Crystal & Space group & System & Method & Result \\
\hline
GeClF$_{3}$ & Cmc2$_{1}$ & under 3 GPa pressure & HSE06+D3 & lattice constant a 6.982 Å; lattice constant b 9.963 Å; lattice constant c 4.657 Å; density 3.384 g/cm³; mean distance to the nearest neighbour 1.768 Å \\
C8H26Al2N4 & P-1 & at 3 GPa & r2SCAN+D3(BJ) & lattice constant a 5.688 Å; lattice constant b 6.426 Å; lattice constant c 8.193 Å; density 1.389 g/cm³; mean distance to the nearest neighbour 1.176 Å; shortest distance from Al to its first shell of neighbours 1.575 Å \\